Ti substituting for W at the (211) twin boundary in C11b WSi2, substituting on the most compressed W site, one solute atom per 0.85 nm² / DFT-r2SCAN (remark: not checked against measurements) / segregation energy from a substitutional site in bulk WSi2 (negative if bound): -0.02 eV
Al on the Si site at the coincidence interface between tetragonal WSi2(110) and N-terminated TiN(111), one solute atom per 0.71 nm², matched at 4:9 surface cells, rotated by 0.2°, TiN strained by 1.2% and 0.4% / DFT-r2SCAN (remark: not checked against measurements; an idealized interface, with no sites tried inside the TiN) / segregation energy from a substitutional site in bulk WSi2 (negative if bound) (most stable site): -0.66 eV
B on the Si site at the tetragonal WSi2(110)/Si-terminated 3C-SiC(111) coincidence interface, one solute atom per 0.71 nm², matched at 4:9 surface cells, rotated by 0.2°, SiC strained by -1.7% and -2.5% / RPBE (remark: not checked against measurements; an idealized interface, with no sites tried inside the SiC) / segregation energy from a substitutional site in bulk WSi2 (negative if bound) (most stable site): 0.17 eV